[r2SCAN] Ir2CuPd [F222, orthorhombic] (remark: doubtful): enthalpy of mixing ΔH_mix from the I41/amd end members IrCu and IrPd = -32.75 meV atom⁻¹